{"compound": "gaseous TeCl(OtBu)", "system": "name: (tert-butoxo)chlorotellurium", "method": "ωB97M-V//ωB97X-D3(BJ)", "proportion of Te 5p character in the vertically ionised molecular orbital [%]": 80, "proportion of Cl 3p character in the vertically ionised molecular orbital [%]": 10, "proportion of O 2p character in the vertically ionised molecular orbital [%]": 5, "√⟨r²⟩ of the orbital emptied upon vertical ionization [Å]": 1.8}